Formula, Symmetry, Case, Method, Remark, Result
Cu2Sc3GaO8, "R-3m, No. 166", -, r2SCAN, doubtful, N(E) within ~0.4 eV of E_F 0.211 states/eV per atom; spin polarisation in the vicinity of the Fermi level -94.36 %
GeHf3O8, "C2, No. 5", shear strain of +1.12% between the [001] and [010] directions, WC, doubtful: it includes the strain energy of another functional's geometry, energy relative to the unstrained structure 0.195 meV/atom
LiAlTi2O6, "Pmm2, No. 25", -, MACE-MPA-0 (machine-learned potential), doubtful: it relaxed to a cell whose proportions differ from the given one's by over 8%, ΔE_f -2.84 eV atom⁻¹
W2MoO9, "Cmmm, No. 65", -3% (001) biaxial strain, HSE06@PBE, -, calculated E_g (direct) 2.773 eV
ordered PtGe0.25Si0.75, "Pm, No. 6", -, MACE-MPA-0 (machine-learned potential), -, ΔE_f -0.64 eV atom⁻¹
PdTiSi2, "Pmn2_1, No. 31", -, PBEsol, -, calculated E_gap 0.00 eV
MnFeCo2Pt2Ni2, "P4/mmm, No. 123", -, PBE, -, N(E) within ~0.4 eV of E_F 0.952 states/eV per atom; spin polarisation in the vicinity of the Fermi level -22.15 %; maximum local spin moment 3.232 μ_B
MgCd2ZnS4, "Pm, No. 6", +1.2% (001) biaxial strain, PBEsol, -, a 6.621 Å; cell parameter along the b axis 4.046 Å; c 6.867 Å; ρ_calc 3.996 g/cm3; mean nearest-neighbour distance 2.416 Å; minimum first-shell distance around Cd 2.500 Å
Cu7Al, "R-3m, No. 166", -2.4% (11-20) biaxial strain, PBEsol, -, N(E) within ~0.2 eV of E_F 0.295 states/eV per atom; energy relative to the unstrained structure 10.92 meV/atom; average in-plane stress (σ_xx + σ_yy)/2 (tensile > 0) -6.064 GPa
SnZnS2, "Pm, No. 6", under uniaxial strain of +2% in the [100] direction, PBE+D2, -, calculated E_gap 0.00 eV
sigma-Ni2P2O7, "P2_1/c, No. 14", "+2% (001) biaxial strain, out-of-plane dimension fixed", PET-OMat-S (machine-learned potential), not the ground state, energy relative to the unstrained structure 7.033 meV/atom; average in-plane stress (σ_xx + σ_yy)/2 (tensile > 0) 4.958 GPa
NbWVSi6, "I4mm, No. 107", -, PET-OMat-S (machine-learned potential), -, mean atomic volume 13.8 Å³/atom
Ga3B3N5P, "P3m1, No. 156", -, SevenNet-l3i5 (machine-learned potential), doubtful: it includes the strain energy of another functional's geometry, ΔE_f -0.34 eV atom⁻¹
Si5C, "I-4m2, No. 119", under uniaxial strain of +2% in the [001] direction, GFN1-xTB (tight binding), -, mean atomic volume 18.0 Å³/atom
HfW2N3, "P-3m1, No. 164", -, PBEsol, -, ΔE_f -0.66 eV atom⁻¹
ordered SrSe0.25S0.75, "Pm-3m, No. 221", -, GW (G₀W₀@PBEsol), -, calculated E_gap 3.65 eV